[PET-OMat-S (machine-learned potential)] BeHg2Zn2Se5 [R3m, no. 160]: volume = 25.0 Å³/atom
[PBEsol] rock-salt quicklime, (110) biaxial strain, ε = -1.2%: calculated band gap = 3.47 eV [experiment: unstrained CaO (Fm-3m): band gap = 7.0 eV]
[PBEsol+DMFT] ZrNb3Mo3Al [R3, no. 146]: largest lasting moment of a d shell in the paramagnet = 0.101 μB, largest instantaneous moment of a d shell = 1.782 μB, mass enhancement of the quasiparticles = 1.103
[rMS-RPBEl] La3TiAl2O9 [P-3m1, no. 164]: calculated band gap = 0.00 eV
[PET-MAD-S 1.6 (machine-learned potential)] Zn2SSe [P3m1]: formation energy = -0.93 eV/atom
[r2SCAN-L] BaCaCu8Sb4 [C2/m, no. 12] (remark: doubtful: it includes the strain energy of another functional's geometry): formation energy = -0.24 eV/atom
[PBEsol] Y6In2O [Fm-3m, no. 225]: density of states within about 0.2 eV of the Fermi level = 0.833 states/eV per atom, shear modulus (Hill average) = 38.05 GPa, Young's modulus (Hill average) = 95.94 GPa, elastic constant C11 = 109.6 GPa, elastic constant C12 = 45.41 GPa, elastic constant C44 = 42.65 GPa
[PET-OMAD-S (machine-learned potential)] Y3Rh2CuIn3 [P-62m, no. 189] (remark: without LO-TO splitting): highest zone-center phonon = 187 cm-1
[PBEsol] EuLiTeF [P4/nmm, no. 129] (remark: doubtful): hole mass (harmonic mean over directions) = 7.185 m_e
[PBEsol] BaCaPb [Pnma, no. 62]: calculated smallest direct gap = 0.214 eV
[PBEsol+DMFT] NbNiSi [Imm2, no. 44]: largest lasting moment of a d shell in the paramagnet = 0.100 μB, largest instantaneous moment of a d shell = 1.736 μB, mass enhancement of the quasiparticles = 1.190
[r2SCAN+D4] LuAlB2O6 [R-3], +2.4% biaxial strain in the (0001) plane: calculated smallest direct gap = 6.376 eV
[PBEsol] HgBeS2 [R3m]: electron effective mass = 0.14 m_e
[MACE-MPA-0+D3(BJ) (machine-learned potential)] MgGa2HfO6 [R3, no. 146]: volume = 10.6 Å³/atom
[LDA] Ru3Co2 [I4/mmm, no. 139], +1.2% uniaxial deformation along [001] (remark: doubtful): magnetic moment = 0.37 μB/atom
[SCAN] CaNb2S6 [C2/m, no. 12], -3% uniaxial deformation along [100]: calculated band gap = 1.14 eV